Simulation summary

Calculations on InFeNAs (space group R3m) with LDA (remark: doubtful) yield a formation energy of 0.1 eV/atom.

Calculations on Ni3Ga2Al (space group P4/mmm) with GGA-PBEsol yield a formation energy of -0.5 eV/atom.

With SevenNet-0 (machine-learned potential), we obtain for NaZrAsO5 (space group C2/c) a formation energy of -2.2 eV/atom.

With r2SCAN-L, we obtain for GeTaSi2C3Sn (space group Cm) (remark: doubtful: it includes the strain energy of another functional's geometry) a formation energy of 0.3 eV/atom.

Calculations on SrMgSi4 (space group P6/mmm) with GGA-PBEsol yield a formation energy of -0.2 eV/atom.

Calculations on K2SrCdBiSb (space group I212121) with HSE06 yield a formation energy of -0.7 eV/atom.

With HSE06, we obtain for Cs2SrMnBr6 (space group P-3m1) a formation energy of -1.9 eV/atom.

Calculations on Ga4PN3 (space group Pm-3m) with HSE06 yield a formation energy of 0.4 eV/atom.